Calculated properties

We ran r²SCAN on LaMg2Pt (space group Cmcm) and found that its ⟨q_Bader⟩(La) is 1.23 e, its ⟨q_Bader⟩(Mg) is 1.03 e and its ⟨q_Bader⟩(Pt) is -3.28 e.